When Ca2CoAu3 (#12) is calculated with DFT-HSE06, the net magnetic moment is 0.00 μB/atom.